Calculated properties

TiVB4 in P6/mmm, #191
functional: r2SCAN
electron–phonon coupling constant times mean square phonon energy (r2SCAN, including any spin–orbit correction): 912 meV²
r2SCAN logarithmically averaged phonon energy ħω_log, with the spin-orbit coupling correction if any: 45.3 meV
thermodynamic critical field Hc at 0 K: 0 mT

CaNi6Si4 in P-6m2, #187
functional: r2SCAN
electron–phonon coupling constant times mean square phonon energy (r2SCAN, including any spin–orbit correction): 215 meV²
r2SCAN logarithmically averaged phonon energy ħω_log, with the spin-orbit coupling correction if any: 22.6 meV

Ti6CN2 in P4_2/mnm, #136
functional: r2SCAN
electron–phonon coupling constant times mean square phonon energy (r2SCAN, including any spin–orbit correction): 535 meV²
ω_log: 33.3 meV

PbLaO in P4/nmm, #129
functional: Eliashberg theory (on r2SCAN's linear response, with PBEsol's spin-orbit correction)
electron–phonon coupling constant times mean square phonon energy (r2SCAN, including any spin–orbit correction): 64 meV²
r2SCAN logarithmically averaged phonon energy ħω_log, with the spin-orbit coupling correction if any: 5.2 meV

CuCd2 in Fddd, #70
functional: r2SCAN
electron–phonon coupling constant times mean square phonon energy (r2SCAN, including any spin–orbit correction): 40 meV²
ω_log: 6.92 meV

Ca5Cu2 in C2/c
functional: r2SCAN
electron–phonon coupling constant times mean square phonon energy (r2SCAN, including any spin–orbit correction): 41 meV²
ω_log: 9.5 meV

Sc5Si6 in Cmmm, #65
functional: r2SCAN
electron–phonon coupling constant times mean square phonon energy (r2SCAN, including any spin–orbit correction): 228 meV²
r2SCAN logarithmically averaged phonon energy ħω_log, with the spin-orbit coupling correction if any: 26.3 meV

Zr3InC2 in P63/mmc
functional: r2SCAN
electron–phonon coupling constant times mean square phonon energy (r2SCAN, including any spin–orbit correction): 287 meV²
ω_log: 22.3 meV

ScInSn in Cmcm
functional: Eliashberg theory (on r2SCAN's linear response, with PBEsol's spin-orbit correction)
electron–phonon coupling constant times mean square phonon energy (r2SCAN, including any spin–orbit correction): 95 meV²
r2SCAN logarithmically averaged phonon energy ħω_log, with the spin-orbit coupling correction if any: 11.5 meV

Sc3SiSe2 in C2/c, #15
functional: r2SCAN
electron–phonon coupling constant times mean square phonon energy (r2SCAN, including any spin–orbit correction): 147 meV²
r2SCAN logarithmically averaged phonon energy ħω_log, with the spin-orbit coupling correction if any: 22.9 meV

Ti3GeC2 in P6_3/mmc, #194
functional: r2SCAN
electron–phonon coupling constant times mean square phonon energy (r2SCAN, including any spin–orbit correction): 490 meV²
ω_log: 29.9 meV

NiBe4Al in F-43m, #216
functional: r2SCAN
electron–phonon coupling constant times mean square phonon energy (r2SCAN, including any spin–orbit correction): 774 meV²
r2SCAN logarithmically averaged phonon energy ħω_log, with the spin-orbit coupling correction if any: 44.2 meV

Ba3Pd6Pb5 in Immm, #71
functional: Eliashberg theory (on r2SCAN's linear response, with PBEsol's spin-orbit correction)
electron–phonon coupling constant times mean square phonon energy (r2SCAN, including any spin–orbit correction): 35 meV²
r2SCAN logarithmically averaged phonon energy ħω_log, with the spin-orbit coupling correction if any: 5.9 meV

ZrCu2Al5 in I4/mmm, #139
functional: r2SCAN
electron–phonon coupling constant times mean square phonon energy (r2SCAN, including any spin–orbit correction): 197 meV²
r2SCAN logarithmically averaged phonon energy ħω_log, with the spin-orbit coupling correction if any: 21.8 meV